Simulation summary

With r2SCAN+rVV10, we obtain for monoclinic cesium calcium cerium sulfide (Cs3CaCe2S6) (C2/m, No. 12) an electrons per atom (filled shells, Cs 5p) of 6.0, a band centre from the Fermi level (filled shells, Cs 5p) of -8.98 eV, an electrons per atom (filled shells, Ce 5d) of 2.0, an electrons per atom (filled shells, Ce 4f) of 1.1, a band centre from the Fermi level (filled shells, Ce 4f) of -0.89 eV and an electrons per atom (filled shells, S 3p) of 4.9. With r2SCAN+rVV10, we obtain for monoclinic indium tin selenide (In3SnSe6) (P21/m, No. 11) an electrons per atom (filled shells, Se 4p) of 4.5 and a band centre from the Fermi level (filled shells, Se 4p) of -2.51 eV. With r²SCAN, we obtain for orthorhombic cesium uranium fluoride (Cs2UF8) (Imm2, No. 44) an electrons per atom (filled shells, F 2p) of 5.4 and a band centre from the valence band top (filled shells, F 2p) of -1.28 eV. With r²SCAN, we obtain for Nb4AuGaC2 (P-6m2) an electrons per atom (filled shells, Ga 4p) of 2.1, a band centre from the Fermi level (filled shells, Ga 4p) of -2.93 eV, an electrons per atom (filled shells, C 2p) of 3.1 and a band centre from the Fermi level (filled shells, C 2p) of -4.69 eV. With r2SCAN+U, we obtain for rhombohedral thallium mercury neptunium iodide (Tl2HgNpI6) (R3, No. 146) an electrons per atom (filled shells, Tl 6s) of 2.0, a band centre from the valence band top (filled shells, Tl 6s) of -4.06 eV, an electrons per atom (filled shells, Tl 6p) of 0.9, an electrons per atom (filled shells, Hg 5d) of 10, a band centre from the valence band top (filled shells, Hg 5d) of -4.29 eV and an electrons per atom (filled shells, Np 6d) of 2.3. Calculations on rhombohedral potassium manganese bromide (K4MnBr6) (R-3c, No. 167) with r2SCAN+U+rVV10 yield an electrons per atom (filled shells, K 3p) of 6.0, a band centre from the valence band top (filled shells, K 3p) of -12.34 eV, an electrons per atom (filled shells, Mn 3d) of 5.2, a band centre from the valence band top (filled shells, Mn 3d) of -3.07 eV, an electrons per atom (filled shells, Br 4p) of 5.7 and a band centre from the valence band top (filled shells, Br 4p) of -1.52 eV. Calculations on orthorhombic intermetallic SrRh2Al3 (Cmcm, No. 63) with r²SCAN yield an electrons per atom (filled shells, Rh 4d) of 8.6, a band centre from the Fermi level (filled shells, Rh 4d) of -2.77 eV, an electrons per atom (filled shells, Al 3p) of 2.2 and a band centre from the Fermi level (filled shells, Al 3p) of -3.00 eV. Calculations on NpGe3 (Pm-3m) with r²SCAN yield an electrons per atom (filled shells, Np 6d) of 2.8, a band centre from the Fermi level (filled shells, Np 6d) of -4.22 eV, an electrons per atom (filled shells, Np 5f) of 4.2, a band centre from the Fermi level (filled shells, Np 5f) of -1.10 eV, an electrons per atom (filled shells, Ge 4s) of 1.4 and a band centre from the Fermi level (filled shells, Ge 4s) of -8.22 eV.